Calculated properties

Within r2SCAN, Pt$_{Ni}$ (q = 0) (site 4 of 8) in FePtPd$_{2}$Ni$_{12}$ (Pmm2, No. 25) (32-atom supercell) (remark: doubtful) is found to have a net spin moment of the cell of 25.87 μB.
A (10-10)-oriented surface of Nb$_{2}$CuAl$_{3}$ (P6$_{3}$/mmc, No. 194) (8.8 Å thick film) was studied in PBEsol, where its work function equals 4.26 eV.
Within PBEsol, Ni$_{i}$ (q = 0) in Ni$_{4}$Ag$_{3}$In$_{3}$ (P-3m1, No. 164) (30-atom supercell) is found to have a density of states within about 0.4 eV of the Fermi level of 0.568 states/eV per atom.
Within r2SCAN, Y$_{3}$MnAl$_{3}$Si$_{2}$ (P-62m, No. 189) (remark: not the ground state; doubtful) is found to have a shear modulus (Hill average) of 72.67 GPa, a Young's modulus (Hill average) of 171.9 GPa, an elastic constant C11 of 165.6 GPa, an elastic constant C12 of 44.04 GPa, an elastic constant C13 of 54.26 GPa and an elastic constant C33 of 178.5 GPa.
TiCrIr6 (P-6m2) was studied in r2SCAN (remark: doubtful: a missing or small moment may come from starting with too little spin, or none), where its density of states within about 0.4 eV of the Fermi level equals 0.563 states/eV per atom.
Within r²SCAN+SOC, a (100)-oriented surface of platinum monosilicide (I4/mcm, No. 140) (8.2 Å thick film) is found to have a density of states within about 0.2 eV of the Fermi level of 0.371 states/eV per atom.
Zr substituting for Ti in TiPtPd (Pnma) (1 in 8) was studied in PBEsol, where its density of states within about 0.4 eV of the Fermi level equals 0.619 states/eV per atom.
Y$_{Hf}$ in half-Heusler HfRhAs (on 1 of 8 sublattice sites) was studied in HSE06 (remark: doubtful: it includes the strain energy of another functional's geometry), where its substitution energy equals 0.41 eV.